Simulation summary

crystal, space group, method, plasma frequency [eV], rms Fermi velocity [×10⁵ m/s], resistivity times mean free path [×10⁻¹⁶ Ω m²], lowest plasma frequency [eV], highest plasma frequency [eV], resistivity times mean free path along best axis [×10⁻¹⁶ Ω m²]
TiNbMoRh, P4mm, r2SCAN meta-GGA, 3.16, 3.92, 21.0, 2.36, 3.49, 17.4
NiPS, P21/c, r2SCAN meta-GGA, 3.05, 3.55, 20.1, 1.52, 3.97, 12.2